Compound	Symmetry	Functional	Density [g/cm³]	Energy above competing phases [meV/atom]	Cohesive energy [eV/atom]
BaReO3Cl3	Cc	r2SCAN+rVV10	4.43	36	4.87
Sc2GeF8	P4/nmm	r2SCAN+rVV10	2.93	62	5.44